{"compound": "α-quartz silicon(IV) oxide", "system": "N-for-O substitution complexed with a C-for-O substitution (N_O–C_O), lowest-energy configuration for each charge state", "method": "DD-r2SCAN", "remark": "depends on the cell's size; not checked against measurements", "lowest principal value of the elastic dipole (positive if it expands the crystal) (charge +1, Fermi level at the valence band top) [eV]": -13.9, "middle principal value of the elastic dipole (positive if it expands the crystal) (charge +1, Fermi level at the valence band top) [eV]": -3.9, "highest principal value of the elastic dipole (positive if it expands the crystal) (charge +1, Fermi level at the valence band top) [eV]": 1.6}
{"compound": "Ca/Zr co-doped SrTiO3 perovskite (6 Ca replacing Sr and 6 Zr replacing Ti per 8 f.u.)", "system": "space group P1, single quasi-random configuration, relaxed stress-free cell", "method": "r2SCAN+rVV10", "remark": "not checked against measurements", "effective coordination number of Ca": 6.7, "largest displacement of Ca from its ideal site [Å]": 0.34, "mean bond length of Zr [Å]": 2.090, "shortest bond of Zr [Å]": 2.054, "effective coordination number of Zr": 6, "largest displacement of Zr from its ideal site [Å]": 0.06}
{"compound": "the reaction CH3OH* → CH3O* + H* on Ru(0001) precovered with 0.6 cymene per nm²", "system": "1.59 nm² cell, cymene: p-cymene", "method": "harmonic transition-state theory on optB88-vdW//rev-vdW-DF2", "remark": "the same calculation in rev-vdW-DF2 missed its lab check on clean surfaces' barriers", "log10 of the forward rate constant in s⁻¹ (200 °C)": 7.6, "log10 of the forward rate constant in s⁻¹ (300 °C)": 8.5, "log10 of the forward rate constant in s⁻¹ (400 °C)": 9.2, "log10 of the backward rate constant in s⁻¹ (300 °C, per site at unit coverages)": 2.9}
{"compound": "β-gallia", "system": "Li-for-Ga substitution complexed with an In-for-Ga substitution (Li_Ga–In_Ga), charge -1, spin 1/2, on the Ga site with 4 O at a mean 1.84 Å and the Ga site with 6 O at a mean 2.00 Å, about C1 symmetry, nucleus: O with 3 Ga at 1.85 to 1.95 Å, 2.76 Å from the atom with the most spin", "method": "HSE06", "net p spin on the atom (in its PAW sphere) [electrons]": 0.016}
{"compound": "adsorbed HCHO → adsorbed CH2 + adsorbed O on Ir(111) bearing 2.5 Me-amd ligands per nm²", "system": "1.61 nm² cell, Me-amd: N,N'-dimethylacetamidinate", "method": "r2SCAN+rVV10//rev-vdW-DF2", "remark": "the same calculation in rev-vdW-DF2 missed its lab check on clean surfaces' barriers", "activation barrier from the adsorbed reactant [eV]": 1.13, "reverse activation barrier from the separately adsorbed products [eV]": 1.23}
{"compound": "a single Ta adatom on bare α-Al2O3(0001)", "method": "HSE06//r2SCAN+rVV10", "remark": "the same calculation in r2SCAN+rVV10 missed its lab check on barriers; assumes that the spin changes freely along the path", "hopping diffusion barrier in the easiest direction [eV]": 1.311}
{"compound": "Ga3AlP4", "space_group": "No. 215", "system": "Ni-for-Ga substitution (Ni_Ga), atomically ordered alloy, growth limit most favourable to defect formation, nickel and gallium chemical potentials of -0.66 and -0.74 eV, respectively, measured from the elements", "method": "r2SCAN with HSE06 band edges", "remark": "not checked against measurements", "formation energy with Fermi level at valence band top (charge +2) [eV]": 2.32, "formation energy with Fermi level at valence band top (charge 0) [eV]": 1.75, "formation energy with Fermi level at valence band top (charge -1) [eV]": 2.63, "formation energy with Fermi level at valence band top (charge -2) [eV]": 4.25, "formation energy with Fermi level in mid gap [eV]": 1.48}
{"compound": "HfO2", "space_group": "Pca21", "system": "Ta on Hf's site next to interstitial H, charge -3, C1 symmetry, local vibrational mode: the 3rd highest of 3", "method": "r²SCAN", "remark": "its lab check passed, but had no case like this; may lie within the host's longitudinal optical band", "harmonic wavenumber [cm-1]": 798}